{"formula": "reaction 9/4 MoSi2(s) + Mo(PF3)6(g) → 11/4 MoP2(s) + 1/2 MoP(s) + 9/2 SiF4(g)", "xc": "optB88-vdW//rev-vdW-DF2", "remark": "this method missed its lab check, putting depositions too far uphill", "reaction energy without zero-point or thermal corrections [eV]": -14.75, "Δ_rG at 200 °C, p_i = 1 bar for every gas [eV]": -17.21, "Δ_rG at 300 °C, p_i = 1 bar for every gas [eV]": -17.67, "Δ_rG at 400 °C, p_i = 1 bar for every gas [eV]": -18.13}
{"formula": "CH3CHCH2 adsorbed on Ni-terminated δ-Ni2Si(100) (axes b < a < c)", "xc": "RPBE//rev-vdW-DF2", "remark": "the same calculation in rev-vdW-DF2 missed its lab check", "E_ads (negative if bound) [eV]": -0.62, "E_form using CH4 gas and H2 gas as references [eV]": 2.42}
{"formula": "amorphous 3:1:1 indium-gallium-zinc oxide", "case": "In atom (bonded to 6 O at 2.09 to 2.31 Å), quenched structure 3, no defects", "xc": "r²SCAN", "remark": "such values missed their lab check, which had only other elements; a learned potential made the glass", "¹¹⁵In C_Q [MHz]": 83, "asymmetry η_Q of the quadrupole coupling tensor": 0.82}
{"formula": "the reaction SiH3OC(CH3)(CHC(CH3)(O))* → acac* + SiH3* on Si-terminated PtSi(011) (axes b < a < c)", "case": "acac: acetylacetonate", "xc": "harmonic transition-state theory on rev-vdW-DF2", "remark": "this method missed its lab check on barriers; a lower, chelated state may have been missed; the saddle is mainly another motion than the bond's breaking", "base-10 logarithm of the forward reaction rate constant in s⁻¹ at 200 °C": 1.0, "base-10 logarithm of the forward reaction rate constant in s⁻¹ at 300 °C": 3.1, "base-10 logarithm of the forward reaction rate constant in s⁻¹ at 400 °C": 4.6}
{"formula": "hydroxylated anatase TiO2(001), with 4.7 terminal OH per nm²", "case": "C atom (in C5H16NSi, which has no bond to the surface; bonded to 3 H and Si; C-Si 1.86 Å) of reacted SiMe3(NMe2) (turned into C5H16NSi (with H from the slab, with no bond to the surface)), coverage 0.78 per nm²", "xc": "PBEsol ΔSCF on r2SCAN+rVV10 geometries", "remark": "not checked against measurements; the real surface's full reconstruction is left out; other products may be lower", "C 1s BE shift referenced to C attached to 3 H and one Si in TMSDMA vapor [eV]": 1.34}
{"formula": "the aqueous cleavage of the Zn-O bond of Zn(OH)(H2O)2-OZn(OH)(H2O)2 (a cluster model of an oxide of In, Ga, Zn or Sn, such as IGZO or ITO) by HF2⁻", "case": "3 further explicit waters, etchant at 1 mol/L, a path on which the metal first binds the new group", "xc": "ωB97M-V/SMD//B3LYP-D4", "remark": "this method missed its lab check; the metal has fewer neighbors than in many solids, so may react far more easily than its film; the metal may hold too few waters; ωB97M-V's barriers on metals are below measured ones; forms with a further bridge, which can be much lower, were left out", "Gibbs free energy barrier at 25 °C (largest rise from the reactants or any preceding minimum, including off-path minima) [kJ mol⁻¹]": 45.4, "lg(k/s⁻¹) per bond from Eyring theory at 25 °C and c(etchant) = 1 mol/L": 4.8}
{"formula": "Ru(0001) fully covered with fcc-site H", "case": "C atom (in C7H20NSi, which has no bond to the surface; bonded to 3 H and Si; C-Si 1.87 Å) of reacted SiMe3(NEt2) (turned into C7H20NSi (with H from the slab, with no bond to the surface)), adsorbate coverage of 0.99 per nm²", "xc": "r2SCAN on r2SCAN+rVV10 geometries", "remark": "other products may be lower; a charge-transfer final state, so the main line may lie higher", "Bader charge on C in the core-hole state, including the charge of the hole [e]": -1.54, "screening electrons gained by the adsorbate with the core hole (Bader count, which overstates charge transfer)": 0.75}
{"formula": "polar Pca2₁ phase of HfO2 with 3.12 cat.% Al and 3.12 cat.% Ta", "case": "cell and ions relaxed to zero stress, single Hf30AlTaO64 SQS cell", "xc": "LDA", "remark": "not checked against measurements", "unit-cell edge length a [angstrom]": 5.178, "b-axis lattice parameter [angstrom]": 4.961, "c [angstrom]": 4.986}